compound	system	theory	remark	result
ZrO2 (polar orthorhombic Pca2₁) doped with Mg on 6.25% of the cation sublattice and charge-balanced by vacancies on 3.12% of O sites	(111) epitaxial film, biaxial strain of 0%, alloy modelled by one Zr30Mg2O62 SQS, spatially uniform switching by oxygen transit through the metal planes, via Pbcm	r2SCAN+rVV10	not checked against measurements	switching barrier 152.2 meV per formula unit; energy of the reversed state relative to the start, with the dopants left in place 21.2 meV per formula unit; spontaneous polarization (half the charge switched along c) 72.3 μC/cm²; spontaneous polarization (normal to the film) 41.8 μC/cm²
wurtzite AlN with Ca on 8.33% of the cation sites and Ti on 8.33% of the cation sites	(0001) film at 0% biaxial strain, one quasi-random Al40Ca4Ti4N48 cell, uniform polarization reversal through the layered hexagonal structure	DFT (LDA)	not checked against measurements	switching barrier 323.7 meV per formula unit; energy of the reversed state relative to the start, with the dopants left in place 14.3 meV per formula unit; spontaneous polarization (half the charge switched along c) 127.3 μC/cm²
HfO2 (polar orthorhombic Pca2₁) doped with Sc on 12.5% of the cation sublattice and charge-balanced by vacancies on 3.12% of O sites	+2% biaxially strained (001) film, disorder represented by a single Hf28Sc4O62 SQS, concerted polarization flip, polar and spacer layers exchanging roles	DFT-PBEsol	not checked against measurements	switching barrier 28.3 meV per formula unit; energy of the reversed state relative to the start, with the dopants left in place 24.2 meV per formula unit; spontaneous polarization (half the charge switched along c) 44.3 μC/cm²
w-AlN with 6.25% Zr and 2.08% compensating vacancies on the cation sublattice	film orientation (0001), biaxial strain +2%, one Al44Zr3N48 SQS, switching path: uniform, via layered hexagonal	DFT (r2SCAN)	not checked against measurements	switching barrier 209.3 meV per formula unit; energy of the reversed state relative to the start, with the dopants left in place 0.1 meV per formula unit; spontaneous polarization (half the charge switched along c) 115.6 μC/cm²
HfO2 (polar orthorhombic Pca2₁) doped with Gd on 6.25% of the cation sublattice and charge-balanced by vacancies on 1.56% of O sites	(111) epitaxial film, biaxial strain of -3%, alloy modelled by one Hf30Gd2O63 SQS, spatially uniform switching by oxygen transit through the metal planes, via Pbcm	DFT-PBEsol	not checked against measurements	switching barrier 139.1 meV per formula unit; energy of the reversed state relative to the start, with the dopants left in place 11.8 meV per formula unit; spontaneous polarization (half the charge switched along c) 65.9 μC/cm²
Mg-Ti co-doped wurtzite GaN with 8.33% Mg and 8.33% Ti on the cation sites	film orientation (0001), biaxial strain 0%, one Ga40Mg4Ti4N48 SQS, switching path: uniform, via layered hexagonal	r2SCAN+rVV10	not checked against measurements	switching barrier 456.0 meV per formula unit; energy of the reversed state relative to the start, with the dopants left in place 3.2 meV per formula unit; spontaneous polarization (half the charge switched along c) 130.9 μC/cm²
Hf0.5Zr0.5O2 (polar orthorhombic Pca2₁) doped with Ga on 12.5% of the cation sublattice and charge-balanced by vacancies on 3.12% of O sites	-2% biaxially strained (001) film, disorder represented by a single Hf14Zr14Ga4O62 SQS, concerted polarization flip, polar and spacer layers exchanging roles	HSE06 on r2SCAN+rVV10 geometries	not checked against measurements	switching barrier 51.8 meV per formula unit
O-doped wurtzite Al0.75Sc0.25N with O on 6.25% of anion sites and charge-compensating vacancies on 2.08% of cation sites	film orientation (0001), biaxial strain +1%, one Al35Sc12N45O3 SQS, switching path: uniform, via layered hexagonal	DFT (r2SCAN)	not checked against measurements	switching barrier 229.4 meV per formula unit; energy of the reversed state relative to the start, with the dopants left in place 10.3 meV per formula unit
ZrO2 in space group Pca2₁ (No. 29)	film orientation (101), biaxial strain -2%, switching mode uniform, path via tetragonal	DFT-PBEsol	not checked against measurements	switching barrier 42.3 meV per formula unit; spontaneous polarization (half the charge switched along c) 59.1 μC/cm²
Ca-Nb co-doped wurtzite GaN with 8.33% Ca and 4.17% Nb on the cation sites	zero external stress, single Ga42Ca4Nb2N48 SQS cell, lowest-lying free (unconstrained) switching path found, 48-f.u. cell	DFT-PBEsol	not checked against measurements	switching barrier 91.1 meV per formula unit
polar orthorhombic (Pca21) Hf0.5Zr0.5O2 with Y on 3.12% of the cation sites and F on 1.56% of the anion sites	mechanically free, single SQS configuration Zr16Hf15YO63F, uniform polarization flip, spacer layers turn polar and polar layers turn into spacers	HSE06 on r2SCAN+rVV10 geometries	not checked against measurements; may be too low, as this method's own top may lie elsewhere; another path to the same state is lower	switching barrier 53.7 meV per formula unit
polar orthorhombic HfO2 (space group Pca2_1) with 6.25% of the cations replaced by Y and 6.25% by Nb	-2% biaxially strained (001) film, disorder represented by a single Hf28Y2Nb2O64 SQS, concerted polarization flip, polar and spacer layers exchanging roles	DFT-PBEsol	not checked against measurements	switching barrier 67.7 meV per formula unit; energy of the reversed state relative to the start, with the dopants left in place -1.4 meV per formula unit; spontaneous polarization (half the charge switched along c) 60.2 μC/cm²
Hf0.5Zr0.5O2 (polar orthorhombic Pca2₁) doped with Ba on 3.12% of the cation sublattice and charge-balanced by vacancies on 1.56% of O sites	(001) film biaxially strained by +3%, one Zr16Hf15BaO63 SQS, P reversal in 32 f.u., lowest path found, path unconstrained	r2SCAN+rVV10	not checked against measurements	switching barrier 38.1 meV per formula unit
HfO2 (polar orthorhombic Pca2₁) doped with La on 6.25% of the cation sublattice and charge-balanced by vacancies on 1.56% of O sites	(001) film biaxially strained by +3%, one Hf30La2O63 SQS, P reversal in 32 f.u., lowest path found, path unconstrained	DFT (LDA)	not checked against measurements	switching barrier 36.5 meV per formula unit
wurtzite-type ZnO with beryllium substituted on 25% of the cation sites	film orientation (0001), biaxial strain +1%, one Zn36Be12O48 SQS, switching path: uniform, via layered hexagonal	HSE06 on r2SCAN+rVV10 geometries	not checked against measurements	switching barrier 208.8 meV per formula unit
Ca-Hf co-doped wurtzite Al0.75Sc0.25N with 4.17% Ca and 4.17% Hf on the cation sites	zero external stress, single Al32Sc12Hf2Ca2N48 SQS cell, lowest-lying free (unconstrained) switching path found, 48-f.u. cell	r2SCAN+rVV10	not checked against measurements	switching barrier 66.6 meV per formula unit